First-principles data

Calculations on a Σ = 11 (77-1)/(-5-57) asymmetrical tilt boundary about the [1-10] axis in f.c.c. rhodium with GGA-PBEsol (remark: not checked against measurements; the work of separation may be too high; may not be converged) yield a work of separation, W_sep of 4.15 J m-2.

With HSE, we obtain for L10 TiIr (relaxed using the r2SCAN functional) (remark: the lattice has imaginary phonons at 295 K in one or more functionals) a product of bulk resistivity and electron mean free path for current along a, with constant mean free path of 10.6 ×10⁻¹⁶ Ω m², a ρ₀λ product along c (constant mean free path approximation) of 5.83 ×10⁻¹⁶ Ω m² and a product of bulk resistivity and electron mean free path ρ0λ (constant λ, conductivity averaged over directions) of 8.32 ×10⁻¹⁶ Ω m².

Calculations on cation-deficient rocksalt Al0.75Sc0.25N with 12.5% Ti and 4.17% compensating vacancies on the cation sublattice (unstressed, disorder represented by a single Al28Sc12Ti6N48 quasirandom cell) with r²SCAN (remark: not checked against measurements) yield an a-axis lattice parameter of 4.205 Å.

With RPBE//rev-vdW-DF2, we obtain for CH3N/RhAl(110) with mixed Al/Rh termination (remark: the same calculation in rev-vdW-DF2 missed its lab check) a formation energy taking CH4(g), NH3(g) and H2(g) as reference states of 1.44 eV.

Calculations on perovskite CaHfO3 ((110) film at +2% biaxial strain, space group Pnma, pseudocubic axes a ≤ b, single domain at 0 K and fixed strain) with DFT-LDA (remark: not checked against measurements) yield an average static dielectric constant of 35.2, a static dielectric constant perpendicular to the film of 25.0, a static dielectric constant along a of 24.3, a total (electronic + ionic) dielectric constant along b of 24.3 and a static permittivity parallel to the c axis of 57.2.

With ωB97M-V//ωB97X-D3(BJ), we obtain for gaseous Al(AsH3) (name: (arsine)aluminium) an Al 3p character of the excess-electron orbital in the relaxed anion of 80 %, a H 1s character of the excess-electron orbital in the relaxed anion of 10 %, an As 4p character of the excess-electron orbital in the relaxed anion of 6 % and a root-mean-square orbital radius r_rms of the excess electron (relaxed anion) of 2.6 Å.

With harmonic transition-state theory on optB88-vdW//rev-vdW-DF2, we obtain for the reaction cyclo[CH(SiH2)CHCHCHCH]* → cyclo[CH(SiH)CHCHCHCH]* + H* on Si-terminated TiSi(210) (axes b < c < a) (remark: the same calculation in rev-vdW-DF2 missed its lab check on barriers) a log₁₀ of the forward rate constant kf (s⁻¹) at 200 °C of 10.4, a log₁₀ of the forward rate constant kf (s⁻¹) at 300 °C of 11.0, a log₁₀ of the forward rate constant kf (s⁻¹) at 400 °C of 11.4 and a common logarithm of the rate constant of the back reaction in s⁻¹ per site, at 300 °C and unit coverages of 11.2.

With harmonic transition-state theory on rev-vdW-DF2, we obtain for the reaction NH2NH* → NH2N* + H* on Mo(321) (remark: this method missed its lab check on barriers) a log₁₀ of the forward rate constant kf (s⁻¹) at 200 °C of 6.1, a log₁₀ of the forward rate constant kf (s⁻¹) at 300 °C of 7.4, a log₁₀ of the forward rate constant kf (s⁻¹) at 400 °C of 8.3 and a common logarithm of the rate constant of the back reaction in s⁻¹ per site, at 300 °C and unit coverages of 0.3.